compound; theory; remark; result
Mo(110) coating on MoN-ended δ-MoN-structured MoN(11−20); r²SCAN+rVV10; -; "ideal work of separation 4.55 J/m^2; adhesion energy Wad (capped at twice the metal's surface energy) 4.55 J/m^2; contact angle θ 69.5 degrees; equilibrium interfacial distance d0 1.78 angstrom"
MoO2(001) [P42/mnm]/CaO(100) [Fm-3m] interface; r²SCAN+rVV10; this method failed a lab check: work of separation; ideal work of separation 1.52 J/m^2
Fm-3m Ag(111) on F-43m GaP(110), fit 3; r²SCAN+rVV10; this method failed a lab check: work of separation; ideal work of separation 1.23 J/m^2
Bi3Se4(0001) [R-3m]/BiOF(001) [P4/nmm] interface; r²SCAN+rVV10; this method failed a lab check: work of separation; ideal work of separation 0.317 J/m^2
SrMg(100) [Pm-3m]/SrS(100) [Fm-3m] interface; r²SCAN+rVV10; this method failed a lab check: work of separation; ideal work of separation 0.926 J/m^2
CaO(100) [Fm-3m]/La2O3(0001) [P-3m1] interface, coincidence cell 2; r²SCAN+rVV10; -; "ideal work of separation 0.966 J/m^2; minimum distance across the interface d_min 2.33 angstrom; interface dipole Δ -0.777 eV"
P42/mnm GeO2(110) on P42/ncm AuBr(001), fit 2; r²SCAN+rVV10; -; "ideal work of separation 0.242 J/m^2; minimum distance across the interface d_min 3.22 angstrom; interface dipole Δ 0.229 eV"
P-3m1 BaMg2Bi2(10-11) on I-42d CuBSe2(110); r²SCAN+rVV10; -; "ideal work of separation 0.354 J/m^2; minimum distance across the interface d_min 2.76 angstrom; interface dipole Δ -0.298 eV"